DFT results

When a Sb–Au defect pair (Sb_Si–Au_Si) in diamond cubic silicon (space group Fd-3m) (charge 0, spin 1, about C3v symmetry, nucleus: Si with 4 Si at 2.36 Å, 7.69 Å from the atom with the most spin, mean of 6 alike) is calculated with HSE06 (remark: the ground state is unsure), the N↑ − N↓ in the atom's Voronoi cell is 0.014 electrons, the local s-channel spin population (PAW-sphere projection) is 0.001 electrons, the site-projected net spin of p character (PAW sphere) is 0.006 electrons and the Nd↑ − Nd↓ in the atom's PAW sphere is 0.001 electrons.
We ran r2SCAN on HSE06 geometries on P on Si's site next to Y on Hf's site in HfSiO4 (space group I41/amd) (charge +1, spin 1/2, about Cs symmetry, nucleus: Hf with 8 O at 2.05 to 2.27 Å, 2.25 Å from the atom with the most spin) and found that its N↑ − N↓ in the atom's Voronoi cell is -0.008 electrons.
We ran PBEsol on HSE06 geometries on a Cu–Ca defect pair (Cu_i–Ca_Hf) in baddeleyite-type hafnium oxide (charge 0, spin 1/2, about C1 symmetry, nucleus: Cu with 4 O at 1.90 to 1.94 Å, 1 Ca at 2.52 Å and 1 Hf at 2.58 Å, part of the defect and with the most spin) and found that its N↑ − N↓ in the atom's Voronoi cell is 0.521 electrons.
When a P–F defect pair (P_C–F_C) in 4H-silicon carbide (4H polytype, charge +1, spin 1/2, on the quasi-cubic site of C and the quasi-cubic site of C, about C1 symmetry, nucleus: Si with 4 C at 1.87 to 1.90 Å, 2.98 Å from the atom with the most spin) is calculated with r2SCAN on HSE06 geometries, the N↑ − N↓ in the atom's Voronoi cell is 0.015 electrons.